First-principles data

Ba3 Ga4 Sn4 (Immm) | DFT (r2SCAN) | imaginary part of the dielectric constant due to interband transitions at 3 eV: 15 | imaginary part of the dielectric constant due to interband transitions at 5 eV: 6.3
tetragonal BaNi₂P₄ | DFT (r2SCAN) | imaginary part of the dielectric constant due to interband transitions at 3 eV: 10 | imaginary part of the dielectric constant due to interband transitions at 5 eV: 6.3
ordered SrIn₀.₅Ga₀.₅ (P4/mmm) | DFT (r2SCAN) | imaginary part of the dielectric constant due to interband transitions at 3 eV: 5.1 | imaginary part of the dielectric constant due to interband transitions at 5 eV: 4.7
Cr1 Rh7 (Fm3̄m) | DFT (r2SCAN) | imaginary part of the dielectric constant due to interband transitions at 0.5 eV: 141 | imaginary part of the dielectric constant due to interband transitions at 0.75 eV: 74 | imaginary part of the dielectric constant due to interband transitions at 1 eV: 58 | imaginary part of the dielectric constant due to interband transitions at 1.25 eV: 51 | imaginary part of the dielectric constant due to interband transitions at 1.5 eV: 46 | imaginary part of the dielectric constant due to interband transitions at 2 eV: 27
Al1 Cu2 Y1 (Fm3̄m) | DFT (r2SCAN) | imaginary part of the dielectric constant due to interband transitions at 3 eV: 13 | imaginary part of the dielectric constant due to interband transitions at 5 eV: 8.8
Ga1 Rh1 Ta1 (P6₃/mmc) | DFT (r2SCAN) | imaginary part of the dielectric constant due to interband transitions at 0.5 eV: 31 | imaginary part of the dielectric constant due to interband transitions at 0.75 eV: 15 | imaginary part of the dielectric constant due to interband transitions at 1 eV: 24 | imaginary part of the dielectric constant due to interband transitions at 1.25 eV: 46 | imaginary part of the dielectric constant due to interband transitions at 1.5 eV: 38 | imaginary part of the dielectric constant due to interband transitions at 2 eV: 19
Mo3 Pd1 Ti4 (Pmmm) | DFT (r2SCAN) | imaginary part of the dielectric constant due to interband transitions at 0.5 eV: 109 | imaginary part of the dielectric constant due to interband transitions at 0.75 eV: 58 | imaginary part of the dielectric constant due to interband transitions at 1 eV: 44 | imaginary part of the dielectric constant due to interband transitions at 1.25 eV: 34 | imaginary part of the dielectric constant due to interband transitions at 1.5 eV: 26 | imaginary part of the dielectric constant due to interband transitions at 2 eV: 23
Ni2CoS4 (Imma) | DFT (r2SCAN) | imaginary part of the dielectric constant due to interband transitions at 0.5 eV: 41 | imaginary part of the dielectric constant due to interband transitions at 0.75 eV: 24 | imaginary part of the dielectric constant due to interband transitions at 1 eV: 27 | imaginary part of the dielectric constant due to interband transitions at 1.25 eV: 28 | imaginary part of the dielectric constant due to interband transitions at 1.5 eV: 23 | imaginary part of the dielectric constant due to interband transitions at 2 eV: 19
Rh2 Ru1 Sc4 Sn1 (R3̄m) | DFT (r2SCAN) | imaginary part of the dielectric constant due to interband transitions at 3 eV: 11 | imaginary part of the dielectric constant due to interband transitions at 5 eV: 12
Rh1 Si3 Th1 (I4mm) | DFT (r2SCAN) | imaginary part of the dielectric constant due to interband transitions at 0.5 eV: 60 | imaginary part of the dielectric constant due to interband transitions at 0.75 eV: 36 | imaginary part of the dielectric constant due to interband transitions at 1 eV: 24 | imaginary part of the dielectric constant due to interband transitions at 1.25 eV: 24 | imaginary part of the dielectric constant due to interband transitions at 1.5 eV: 24 | imaginary part of the dielectric constant due to interband transitions at 2 eV: 25
Ta4CuSi (I422) | DFT (r2SCAN) | imaginary part of the dielectric constant due to interband transitions at 0.5 eV: 44 | imaginary part of the dielectric constant due to interband transitions at 0.75 eV: 48 | imaginary part of the dielectric constant due to interband transitions at 1 eV: 30 | imaginary part of the dielectric constant due to interband transitions at 1.25 eV: 32 | imaginary part of the dielectric constant due to interband transitions at 1.5 eV: 27 | imaginary part of the dielectric constant due to interband transitions at 2 eV: 19
In1 Te2 Y3 (Immm) | r²SCAN+rVV10 | imaginary part of the dielectric constant due to interband transitions at 3 eV: 7.8 | imaginary part of the dielectric constant due to interband transitions at 5 eV: 6.7
Pd5 Y3 (P6̄2m) | DFT (r2SCAN) | imaginary part of the dielectric constant due to interband transitions at 0.5 eV: 79 | imaginary part of the dielectric constant due to interband transitions at 0.75 eV: 39 | imaginary part of the dielectric constant due to interband transitions at 1 eV: 35 | imaginary part of the dielectric constant due to interband transitions at 1.25 eV: 20 | imaginary part of the dielectric constant due to interband transitions at 1.5 eV: 17 | imaginary part of the dielectric constant due to interband transitions at 2 eV: 16
Sc4SbTe3 (Cmmm) | r²SCAN+rVV10 | imaginary part of the dielectric constant due to interband transitions at 0.5 eV: 22 | imaginary part of the dielectric constant due to interband transitions at 0.75 eV: 6.5 | imaginary part of the dielectric constant due to interband transitions at 1 eV: 4.0 | imaginary part of the dielectric constant due to interband transitions at 1.25 eV: 4.0 | imaginary part of the dielectric constant due to interband transitions at 1.5 eV: 4.0 | imaginary part of the dielectric constant due to interband transitions at 2 eV: 5.6
Cu1 Ge4 Sr2 Zn3 (P4̄m2) | DFT (r2SCAN) | imaginary part of the dielectric constant due to interband transitions at 0.5 eV: 79 | imaginary part of the dielectric constant due to interband transitions at 0.75 eV: 34 | imaginary part of the dielectric constant due to interband transitions at 1 eV: 21 | imaginary part of the dielectric constant due to interband transitions at 1.25 eV: 12 | imaginary part of the dielectric constant due to interband transitions at 1.5 eV: 8.4 | imaginary part of the dielectric constant due to interband transitions at 2 eV: 13
Ga3 Ti1 (I4/mmm) | DFT (r2SCAN) | imaginary part of the dielectric constant due to interband transitions at 3 eV: 23 | imaginary part of the dielectric constant due to interband transitions at 5 eV: 15